Calculated properties

[DFT-HSE06] MgO, Na incorporated on the Mg sublattice, spin state with total moment 1 μB for defect charge 0 and 0 μB for defect charge -1 (remark: from an extrapolated curve; such values missed their lab check): Franck–Condon energy EFC in final charge state 0, from the ground-state geometry of initial charge state -1 = 0.88 eV, HR factor, q = 0, starting at the q = -1 geometry = 15
[DFT-r2SCAN] anatase TiO2 (space group I41/amd), Co on Ti's site, net spin 2 μB at charge +1 and 1 μB at charge 0 (remark: the same atoms are lower as another defect; such values missed their lab check): Franck–Condon energy EFC in final charge state +1, from the ground-state geometry of initial charge state 0 = 0.58 eV, HR factor, q = +1, starting at the q = 0 geometry = 12, accepting-mode phonon energy ħΩ for charge state +1, along the +1/0 configuration coordinate = 33 meV, Franck–Condon energy EFC in final charge state 0, from the ground-state geometry of initial charge state +1 = 0.83 eV, HR factor, q = 0, starting at the q = +1 geometry = 16, accepting-mode phonon energy ħΩ for charge state 0, along the +1/0 configuration coordinate = 44 meV
[DFT-HSE06] α-quartz O₂Si (space group P3₂21, trigonal), complex of an O vacancy and Ge incorporated on the Si sublattice, spin state with total moment 0 μB for defect charge +2 and 1 μB for defect charge +1 (remark: one charge is never the lowest (negative U); an unsure charge correction; such values missed their lab check): Franck–Condon energy EFC in final charge state +2, from the ground-state geometry of initial charge state +1 = 2.10 eV, Franck–Condon energy EFC in final charge state +1, from the ground-state geometry of initial charge state +2 = 3.10 eV
[DD-r²SCAN] α-Al2O3 (space group R-3c), As on O's site, net spin 0 μB at charge +3 and 1 μB at charge +2, in a metastable form at charge +2 (remark: it has rearranged away from the named sites; one charge is never the lowest (negative U); such values missed their lab check): Franck–Condon energy EFC in final charge state +3, from the ground-state geometry of initial charge state +2 = 2.07 eV, HR factor, q = +3, starting at the q = +2 geometry = 50, accepting-mode phonon energy ħΩ for charge state +3, along the +3/+2 configuration coordinate = 36 meV, Franck–Condon energy EFC in final charge state +2, from the ground-state geometry of initial charge state +3 = 1.92 eV, HR factor, q = +2, starting at the q = +3 geometry = 53, accepting-mode phonon energy ħΩ for charge state +2, along the +3/+2 configuration coordinate = 31 meV
[DFT-r2SCAN] 3C-SiC (space group F-43m), Mn on Si's site, net spin 3 μB at charge 0 and 4 μB at charge -1 (remark: such values missed their lab check): Franck–Condon energy EFC in final charge state 0, from the ground-state geometry of initial charge state -1 = 0.31 eV, HR factor, q = 0, starting at the q = -1 geometry = 4.6, accepting-mode phonon energy ħΩ for charge state 0, along the 0/-1 configuration coordinate = 59 meV, Franck–Condon energy EFC in final charge state -1, from the ground-state geometry of initial charge state 0 = 0.33 eV, HR factor, q = -1, starting at the q = 0 geometry = 4.7, accepting-mode phonon energy ħΩ for charge state -1, along the 0/-1 configuration coordinate = 62 meV
[DD-r²SCAN] m-HfO₂, interstitial W, spin state with total moment 0 μB for defect charge +6 and 1 μB for defect charge +5 (remark: an unsure charge correction; such values missed their lab check): Franck–Condon energy EFC in final charge state +6, from the ground-state geometry of initial charge state +5 = 0.96 eV, HR factor, q = +6, starting at the q = +5 geometry = 24, accepting-mode phonon energy ħΩ for charge state +6, along the +6/+5 configuration coordinate = 33 meV, Franck–Condon energy EFC in final charge state +5, from the ground-state geometry of initial charge state +6 = 1.00 eV, HR factor, q = +5, starting at the q = +6 geometry = 25, accepting-mode phonon energy ħΩ for charge state +5, along the +6/+5 configuration coordinate = 34 meV
[DFT-HSE06] monoclinic O₂Zr, Tc incorporated on the Zr sublattice, spin state with total moment 2 μB for defect charge +1 and 3 μB for defect charge 0 (remark: such values missed their lab check): Franck–Condon energy EFC in final charge state +1, from the ground-state geometry of initial charge state 0 = 1.28 eV, HR factor, q = +1, starting at the q = 0 geometry = 31, accepting-mode phonon energy ħΩ for charge state +1, along the +1/0 configuration coordinate = 37 meV, Franck–Condon energy EFC in final charge state 0, from the ground-state geometry of initial charge state +1 = 1.59 eV, HR factor, q = 0, starting at the q = +1 geometry = 51, accepting-mode phonon energy ħΩ for charge state 0, along the +1/0 configuration coordinate = 28 meV
[DFT-HSE06] ordered GeSe₀.₂₅S₀.₇₅ (space group P1̄, triclinic), interstitial Ru, alloy with ordered site occupancies (remark: a lower state may be missing; a charge may not be stable; unreliable, as a larger cell changes the relaxation energy greatly; this method missed its lab check on levels): Franck–Condon shift for hole capture at charge 0 = 0.32 eV, average phonon energy ⟨ħω⟩ for hole trapping at a defect of charge 0 = 24 meV
[DD-r²SCAN] InGaZnO4 (space group P2/m), W on In's site next to a vacancy of Ga, with its cations ordered, on the In site with 6 O neighbours at a mean 2.19 Å, net spin 2 μB at charge +2 and 1 μB at charge +1 (remark: such values missed their lab check): Franck–Condon energy EFC in final charge state +2, from the ground-state geometry of initial charge state +1 = 1.04 eV, HR factor, q = +2, starting at the q = +1 geometry = 37, accepting-mode phonon energy ħΩ for charge state +2, along the +2/+1 configuration coordinate = 24 meV, Franck–Condon energy EFC in final charge state +1, from the ground-state geometry of initial charge state +2 = 1.35 eV, HR factor, q = +1, starting at the q = +2 geometry = 40, accepting-mode phonon energy ħΩ for charge state +1, along the +2/+1 configuration coordinate = 30 meV
[DFT-r2SCAN] alpha-quartz GeO2 (space group P3121), interstitial H, net spin 1 μB at charge 0 and 0 μB at charge -1 (remark: one charge is never the lowest (negative U); from an extrapolated curve; such values missed their lab check): Franck–Condon energy EFC in final charge state -1, from the ground-state geometry of initial charge state 0 = 1.48 eV
[DFT-HSE06] diamond cubic Si (space group Fd-3m), Au on Si's site next to interstitial vanadium (V, which isn't a vacancy), net spin 2 μB at charge +2 and 1 μB at charge +1 (remark: may be a broken-symmetry spin state; such values missed their lab check): Franck–Condon energy EFC in final charge state +2, from the ground-state geometry of initial charge state +1 = 0.09 eV, HR factor, q = +2, starting at the q = +1 geometry = 4.3, accepting-mode phonon energy ħΩ for charge state +2, along the +2/+1 configuration coordinate = 21 meV, Franck–Condon energy EFC in final charge state +1, from the ground-state geometry of initial charge state +2 = 0.09 eV, HR factor, q = +1, starting at the q = +2 geometry = 4.3, accepting-mode phonon energy ħΩ for charge state +1, along the +2/+1 configuration coordinate = 22 meV
[HISS] InP, interstitial In, spin state with total moment 0 μB for defect charge +3 and 1 μB for defect charge +2 (remark: such values missed their lab check): Franck–Condon energy EFC in final charge state +3, from the ground-state geometry of initial charge state +2 = 0.21 eV, HR factor, q = +3, starting at the q = +2 geometry = 7.6, accepting-mode phonon energy ħΩ for charge state +3, along the +3/+2 configuration coordinate = 27 meV, Franck–Condon energy EFC in final charge state +2, from the ground-state geometry of initial charge state +3 = 0.19 eV, HR factor, q = +2, starting at the q = +3 geometry = 6.9, accepting-mode phonon energy ħΩ for charge state +2, along the +3/+2 configuration coordinate = 26 meV
[DFT-HSE06] beta-N₄Si₃, complex of C incorporated on the N sublattice and B incorporated on the Si sublattice, 3-fold Si-coordinated N site, mean distance 1.73 Å, total magnetic moment 0 μB for q = +2 and 1 μB for q = +1 (remark: such values missed their lab check): Franck–Condon energy EFC in final charge state +2, from the ground-state geometry of initial charge state +1 = 0.93 eV, HR factor, q = +2, starting at the q = +1 geometry = 25, accepting-mode phonon energy ħΩ for charge state +2, along the +2/+1 configuration coordinate = 31 meV, Franck–Condon energy EFC in final charge state +1, from the ground-state geometry of initial charge state +2 = 2.10 eV, HR factor, q = +1, starting at the q = +2 geometry = 35, accepting-mode phonon energy ħΩ for charge state +1, along the +2/+1 configuration coordinate = 57 meV
[DFT-HSE06] wurtzite CdSe, As incorporated on the Se sublattice (remark: unreliable, as a larger cell changes the relaxation energy greatly; not checked against measurements): lattice reorganization energy λ (e⁻ capture, initial q = 0) = 0.34 eV
[DFT-r2SCAN] zinc-blende ZnS (space group F-43m), Ge on Zn's site, net spin 1 μB at charge +1 and 0 μB at charge 0 (remark: such values missed their lab check): Franck–Condon energy EFC in final charge state +1, from the ground-state geometry of initial charge state 0 = 0.53 eV, HR factor, q = +1, starting at the q = 0 geometry = 17, accepting-mode phonon energy ħΩ for charge state +1, along the +1/0 configuration coordinate = 30 meV, Franck–Condon energy EFC in final charge state 0, from the ground-state geometry of initial charge state +1 = 0.60 eV, HR factor, q = 0, starting at the q = +1 geometry = 19, accepting-mode phonon energy ħΩ for charge state 0, along the +1/0 configuration coordinate = 30 meV
[DFT-r2SCAN] zincblende Si₀.₅Ge₀.₅, complex of a Ge vacancy and P incorporated on the Ge sublattice, chemically ordered alloy, total spin moment of 0 μ_B in the +1 charge state and 1 μ_B in the 0 charge state, with the 0 state in a metastable geometry (remark: the same atoms are lower as another defect; such values missed their lab check): Franck–Condon energy EFC in final charge state +1, from the ground-state geometry of initial charge state 0 = 0.09 eV, HR factor, q = +1, starting at the q = 0 geometry = 10, accepting-mode phonon energy ħΩ for charge state +1, along the +1/0 configuration coordinate = 9 meV, Franck–Condon energy EFC in final charge state 0, from the ground-state geometry of initial charge state +1 = 0.10 eV, HR factor, q = 0, starting at the q = +1 geometry = 13, accepting-mode phonon energy ħΩ for charge state 0, along the +1/0 configuration coordinate = 8 meV
[DD-r²SCAN] GaN, interstitial Fe, spin state with total moment 4 μB for defect charge +2 and 3 μB for defect charge +1 (remark: such values missed their lab check): Franck–Condon energy EFC in final charge state +2, from the ground-state geometry of initial charge state +1 = 0.65 eV, HR factor, q = +2, starting at the q = +1 geometry = 16, accepting-mode phonon energy ħΩ for charge state +2, along the +2/+1 configuration coordinate = 36 meV, Franck–Condon energy EFC in final charge state +1, from the ground-state geometry of initial charge state +2 = 0.70 eV, HR factor, q = +1, starting at the q = +2 geometry = 17, accepting-mode phonon energy ħΩ for charge state +1, along the +2/+1 configuration coordinate = 36 meV
[HISS] cubic AsB, As vacancy, spin state with total moment 1 μB for defect charge 0 and 0 μB for defect charge -1 (remark: the same atoms are lower as another defect; the spin is unsure; may be a broken-symmetry spin state; such values missed their lab check): Franck–Condon energy EFC in final charge state 0, from the ground-state geometry of initial charge state -1 = 0.07 eV, HR factor, q = 0, starting at the q = -1 geometry = 2.4, accepting-mode phonon energy ħΩ for charge state 0, along the 0/-1 configuration coordinate = 30 meV, Franck–Condon energy EFC in final charge state -1, from the ground-state geometry of initial charge state 0 = 0.08 eV, HR factor, q = -1, starting at the q = 0 geometry = 2.6, accepting-mode phonon energy ħΩ for charge state -1, along the 0/-1 configuration coordinate = 31 meV
[HISS] CdTe, Re incorporated on the Cd sublattice, μ_tot(q = +1) = 4 μB, μ_tot(q = 0) = 5 μB, q = +1 in a metastable atomic configuration (remark: such values missed their lab check): Franck–Condon energy EFC in final charge state +1, from the ground-state geometry of initial charge state 0 = 0.33 eV, HR factor, q = +1, starting at the q = 0 geometry = 41, accepting-mode phonon energy ħΩ for charge state +1, along the +1/0 configuration coordinate = 8 meV, Franck–Condon energy EFC in final charge state 0, from the ground-state geometry of initial charge state +1 = 0.38 eV, HR factor, q = 0, starting at the q = +1 geometry = 44, accepting-mode phonon energy ħΩ for charge state 0, along the +1/0 configuration coordinate = 8 meV
[DFT-r2SCAN] monoclinic Ga₂O₃, complex of an O vacancy and Ca incorporated on the Ga sublattice, O site with 3 Ga neighbours at a mean 1.91 Å and Ga site with 6 O neighbours at a mean 2.00 Å, magnetic moment 0 μ_B at q = +1 and 1 μ_B at q = 0 (remark: one charge is never the lowest (negative U); from an extrapolated curve; such values missed their lab check): Franck–Condon energy EFC in final charge state 0, from the ground-state geometry of initial charge state +1 = 2.52 eV
[DD-r²SCAN] hexagonal La₂O₃ (space group P3̄m1, trigonal), F incorporated on the O sublattice, O site in a shell of 6 La, mean radius 2.73 Å, charge states 0 and -1 with net moments of 1 μB and 0 μB respectively, the -1 state being metastable (remark: from an extrapolated curve; such values missed their lab check): Franck–Condon energy EFC in final charge state -1, from the ground-state geometry of initial charge state 0 = 0.61 eV, HR factor, q = -1, starting at the q = 0 geometry = 18
[DD-r²SCAN] bixbyite In₂O₃ (space group Ia3̄, cubic), complex of interstitial H and C incorporated on the O sublattice, spin state with total moment 1 μB for defect charge 0 and 0 μB for defect charge -1 (remark: one charge is never the lowest (negative U); such values missed their lab check): Franck–Condon energy EFC in final charge state 0, from the ground-state geometry of initial charge state -1 = 0.91 eV, HR factor, q = 0, starting at the q = -1 geometry = 24, accepting-mode phonon energy ħΩ for charge state 0, along the 0/-1 configuration coordinate = 33 meV, Franck–Condon energy EFC in final charge state -1, from the ground-state geometry of initial charge state 0 = 1.08 eV, HR factor, q = -1, starting at the q = 0 geometry = 26, accepting-mode phonon energy ħΩ for charge state -1, along the 0/-1 configuration coordinate = 38 meV
[DFT-r2SCAN] diamond (C), S–vacancy pair, spin state with total moment 1 μB for defect charge -1 and 0 μB for defect charge -2 (remark: such values missed their lab check): Franck–Condon energy EFC in final charge state -1, from the ground-state geometry of initial charge state -2 = 0.17 eV, HR factor, q = -1, starting at the q = -2 geometry = 1.9, accepting-mode phonon energy ħΩ for charge state -1, along the -1/-2 configuration coordinate = 88 meV, Franck–Condon energy EFC in final charge state -2, from the ground-state geometry of initial charge state -1 = 0.16 eV, HR factor, q = -2, starting at the q = -1 geometry = 1.9, accepting-mode phonon energy ħΩ for charge state -2, along the -1/-2 configuration coordinate = 88 meV
[DD-r²SCAN] AlN, nitrogen–aluminum divacancy, spin state with total moment 0 μB for defect charge 0 and 1 μB for defect charge -1 (remark: a lower electronic state was found; such values missed their lab check): Franck–Condon energy EFC in final charge state 0, from the ground-state geometry of initial charge state -1 = 1.33 eV, HR factor, q = 0, starting at the q = -1 geometry = 37, accepting-mode phonon energy ħΩ for charge state 0, along the 0/-1 configuration coordinate = 32 meV, Franck–Condon energy EFC in final charge state -1, from the ground-state geometry of initial charge state 0 = 1.46 eV, HR factor, q = -1, starting at the q = 0 geometry = 37, accepting-mode phonon energy ħΩ for charge state -1, along the 0/-1 configuration coordinate = 36 meV
[HISS] bixbyite O₃Y₂, N incorporated on the O sublattice, spin state with total moment 1 μB for defect charge +2 and 0 μB for defect charge +1 (remark: one charge is never the lowest (negative U); the spin is unsure; such values missed their lab check): Franck–Condon energy EFC in final charge state +2, from the ground-state geometry of initial charge state +1 = 1.42 eV, HR factor, q = +2, starting at the q = +1 geometry = 28, accepting-mode phonon energy ħΩ for charge state +2, along the +2/+1 configuration coordinate = 46 meV, Franck–Condon energy EFC in final charge state +1, from the ground-state geometry of initial charge state +2 = 1.35 eV, HR factor, q = +1, starting at the q = +2 geometry = 30, accepting-mode phonon energy ħΩ for charge state +1, along the +2/+1 configuration coordinate = 41 meV
[DFT-HSE06] Ge, complex of interstitial H and Si on a lattice site, spin state with total moment 0 μB for defect charge +1 and 1 μB for defect charge 0 (remark: one charge is never the lowest (negative U); such values missed their lab check): Franck–Condon energy EFC in final charge state +1, from the ground-state geometry of initial charge state 0 = 0.05 eV, HR factor, q = +1, starting at the q = 0 geometry = 2.8, accepting-mode phonon energy ħΩ for charge state +1, along the +1/0 configuration coordinate = 18 meV, accepting-mode phonon energy ħΩ for charge state 0, along the +1/0 configuration coordinate = 17 meV, PL band width W(0 K) for hole capture by the 0 state = 0.08 eV
[DD-r²SCAN] tetragonal O₃SrTi (space group I4/mcm, tetragonal), Au incorporated on the Ti sublattice, spin state with total moment 0 μB for defect charge -1 and 1 μB for defect charge -2 (remark: one charge is never the lowest (negative U); depends on the cell's size; may include a distortion of the host itself; such values missed their lab check): Franck–Condon energy EFC in final charge state -1, from the ground-state geometry of initial charge state -2 = 1.24 eV, HR factor, q = -1, starting at the q = -2 geometry = 23, accepting-mode phonon energy ħΩ for charge state -1, along the -1/-2 configuration coordinate = 47 meV, Franck–Condon energy EFC in final charge state -2, from the ground-state geometry of initial charge state -1 = 1.27 eV, HR factor, q = -2, starting at the q = -1 geometry = 24, accepting-mode phonon energy ħΩ for charge state -2, along the -1/-2 configuration coordinate = 47 meV
[HISS] Si2N2O (space group Cmc21), N on O's site, net spin 1 μB at charge 0 and 0 μB at charge -1 (remark: such values missed their lab check): Franck–Condon energy EFC in final charge state 0, from the ground-state geometry of initial charge state -1 = 1.15 eV, HR factor, q = 0, starting at the q = -1 geometry = 17, accepting-mode phonon energy ħΩ for charge state 0, along the 0/-1 configuration coordinate = 61 meV, Franck–Condon energy EFC in final charge state -1, from the ground-state geometry of initial charge state 0 = 1.18 eV, HR factor, q = -1, starting at the q = 0 geometry = 17, accepting-mode phonon energy ħΩ for charge state -1, along the 0/-1 configuration coordinate = 62 meV